Simulation summary

crystal & symmetry & theory & energy separation between the two highest valence bands [eV] \\
\hline
orthorhombic BaSrSnO4 & Cmcm, No. 63 & r2SCAN meta-GGA & 0.00 \\
orthorhombic Rb2LiSb & Cmcm, No. 63 & r²SCAN+rVV10 & 0.00 \\
cubic In2O3 & - & r2SCAN meta-GGA & 0.00 \\
monoclinic HfCl4 & P2/c, No. 13 & r²SCAN+rVV10 & 0.00 \\
cubic TaNiGa & F-43m, No. 216 & r2SCAN meta-GGA & 0.00 \\
trigonal Ca3Al3NbSi2O14 & P321, No. 150 & r2SCAN meta-GGA & 0.00 \\
hexagonal InGaO3 & P63/mmc & r2SCAN meta-GGA & 0.02 \\
orthorhombic AlSnO(BO3) & Pnma, No. 62 & r2SCAN meta-GGA & 0.23 \\